First-principles data

crystal & symmetry & case & method & remark & result \\
\hline
nickel palladium silicide (Ni2Pd2Si) & Cmmm & 3:3 superlattice & r2SCAN meta-GGA & - & cell volume per atom 13.4 Å3/atom \\
NiCoPdPt3Si6 & Pm & - & r2SCAN meta-GGA & - & cell volume per atom 13.4 Å3/atom \\
hafnium iridium palladium silicide (Hf2IrPdSi2) & Pmc21 & 1:1 superlattice & r2SCAN meta-GGA & - & heat of formation -1.05 eV per atom \\
magnesium gold boride (MgAuB4) & P6/mmm & 2:2 superlattice & DFT (PBEsol) & - & heat of formation 0.26 eV per atom \\
Hf-Ta-W-Ru compound Hf2Ta2WRu & P4/mmm & 1:1 superlattice & AM05 & doubtful: it includes the strain energy of another functional's geometry & heat of formation -0.24 eV per atom \\
MgYCuP2 & P3m1 & - & RPA@r²SCAN & - & heat of formation -1.07 eV per atom \\
tantalum titanium silicide (TaTiSi2) & Pmc21 & 2:2 superlattice & r2SCAN meta-GGA & - & cell volume per atom 14.9 Å3/atom \\
strontium copper silicide (SrCuSi2) & Cmcm & - & MACE-MPA-0 (machine-learned potential) & - & heat of formation -0.35 eV per atom \\
zinc-blende SiGe & - & - & vdW-DF-C09 & - & estimated Vickers hardness (empirical correlation) 8.434 GPa; longitudinal wave speed cL in a polycrystal 6.303 km/s; vt (polycrystal) 3.822 km/s; Debye temperature from elastic constants 449.7 K \\
gold manganese sulfide (AuMnS2) & P2/c & - & DFT (PBEsol) & - & cell volume per atom 16.3 Å3/atom \\
HgAuCsTeSe & Aem2 & 1:1 superlattice & HSE06 hybrid DFT & - & heat of formation -0.62 eV per atom \\
Sc-Os-Ru-Co compound Sc4Os3Ru3Co2 & R-3m & 1:1 superlattice & DFT (PBEsol) & - & heat of formation -0.35 eV per atom \\
Ir2NbTiSiGe & P3m1 & 1:1 superlattice & N12-SX & - & calculated energy gap 0.00 eV \\
Ti-Pt-Cu-Au compound TiPtCuAu & I-4m2 & - & EAM (force field) & doubtful: it relaxed to a cell whose proportions differ from the given one's by over 8% & bulk modulus K 164 GPa \\
Ta-Rh compound Ta3Rh & Pm-3n & - & MS-B86bl & doubtful: it includes the strain energy of another functional's geometry & heat of formation -0.36 eV per atom \\
BiIn2Ni2Co2Sb & Pm & 2:2 superlattice & vdW-DF-C09 & - & cell volume per atom 17.5 Å3/atom \\